Simulation summary

formula & space group & method & result & experimental value \\
\hline
EuRhB & P4/nmm & r2SCAN meta-GGA & bulk elastic modulus 52 GPa & - \\
SnO$_2$ & I4/m, no. 87 & r2SCAN+rVV10 & formation energy from the elements -1.82 eV/atom & SnO2 (rutile, P42/mnm): formation enthalpy = -138.8 kcal/mol, or -2.006 eV/atom \\
Fe$_3$V$_5$O$_{12}$ & R3, no. 146 & r2SCAN+U & volumetric mass density 5.03 g/cm^3; energy relative to the most stable decomposition products 4 meV per atom & - \\
BeSb2 & C2221 & r2SCAN meta-GGA & formation energy from the elements 0.04 eV/atom & - \\
CsYMgF$_6$ & Imma, no. 74 & HSE06 hybrid DFT & calculated minimum direct band gap 8.29 eV & - \\
Rb$_4$CrO(CO$_3$)$_2$(HCO$_3$) & Pm, no. 6 & r2SCAN+U & magnetization M 0.00 Bohr magnetons per atom & - \\
Mn3CoPd2As3 & Amm2 & r2SCAN meta-GGA & maximum local magnetic moment 4.06 μ_B; magnetisation μ$_{0M}$ 0.94 T; abs((N_↑ − N_↓)/(N_↑ + N_↓)) at E$_F$ 55 %; min(E$_{non}$-FM) − E$_{FM}$ 10.4 meV per magnetic atom & - \\
Mg2Ni5B4 & Fmmm & r2SCAN meta-GGA & formation energy from the elements -0.23 eV/atom & - \\
BaNbO(IO3)5 & Cc & HSE06 hybrid DFT & calculated energy gap 4.22 eV & band gap = 3.64 eV \\
Mg$_3$WN$_4$ & Cmcm, no. 63 & r2SCAN meta-GGA & energy relative to the most stable decomposition products 35 meV per atom & - \\
TiNbCN & R3m, no. 160 & r2SCAN meta-GGA & formation energy from the elements -1.22 eV/atom & - \\
MgMoO$_3$(SeO$_3$) & P2$_1$3, no. 198 & r2SCAN+U & bulk modulus B 44 GPa; modulus of rigidity 21 GPa; Young's modulus (Y) 54 GPa & - \\
CoFeF6 & P2/m & r2SCAN linear response, Monte Carlo & T_N (linear response) 579 K & - \\
Ca$_2$NiO$_2$Br$_2$ & I4/mmm, no. 139 & r2SCAN+rVV10 & volumetric mass density 4.38 g/cm^3; E$_{coh}$ 4.82 eV/atom & - \\
Y(NH$_2$)Te & Pnma, no. 62 & r2SCAN+rVV10 & cell volume per atom 16.8 Å3/atom & - \\
AgTaMo2S6 & Cm & HSE06 hybrid DFT & cell volume per atom 19.9 Å3/atom & - \\